[r2SCAN] Sr5Ni2Sb (space group I4/mcm): shear modulus = 15 GPa, Young's modulus = 38 GPa
[r2SCAN] SrAuO2 (space group C2/m): shear modulus = 35 GPa, Young's modulus = 93 GPa
[r2SCAN] Ti3RhC2 (space group P63/mmc): shear modulus = 96 GPa, Young's modulus = 251 GPa
[r²SCAN+rVV10] Bi2CdO2Se2 (space group P-4m2): shear modulus = 27 GPa, Young's modulus = 72 GPa
[r2SCAN] palmierite-type Ba3Nb2O8: shear modulus = 27 GPa, Young's modulus = 73 GPa
[r2SCAN] Ba2Ga3Sn (space group P3m1): shear modulus = 31 GPa, Young's modulus = 74 GPa
[r²SCAN+rVV10] LiSnS2 (space group R-3m): shear modulus = 34 GPa, Young's modulus = 84 GPa
[r2SCAN] Mg2TiIn4 (space group I4/mmm): shear modulus = 36 GPa, Young's modulus = 90 GPa
[r2SCAN] Er3Co2Ge4 (space group C2/m): shear modulus = 62 GPa, Young's modulus = 155 GPa
[r²SCAN+U] CrVO3 (space group R3c): shear modulus = 106 GPa, Young's modulus = 275 GPa
[r²SCAN+U] YScV2O8 (space group I-4m2): shear modulus = 54 GPa, Young's modulus = 145 GPa
[r2SCAN] NaCl-type lanthanum monoxide: shear modulus = 66 GPa, Young's modulus = 170 GPa
[r2SCAN] HfTi4N4 (space group I4/m): shear modulus = 140 GPa, Young's modulus = 352 GPa
[r2SCAN] TlAgO2 (space group R-3m): shear modulus = 18 GPa, Young's modulus = 50 GPa
[r2SCAN] Ca4CdS5 (space group R3m): shear modulus = 8 GPa, Young's modulus = 23 GPa
[r2SCAN] ThWB4 (space group Cmmm): shear modulus = 200 GPa, Young's modulus = 467 GPa